Computed values

1. K4Na4AsPCl2 (Pm): LDA (VWN) (remark: doubtful: it includes the strain energy of another functional's geometry) E_mix (ref. K2Na2PCl and K2Na2AsCl, both Pmn21) 0.306 meV per atom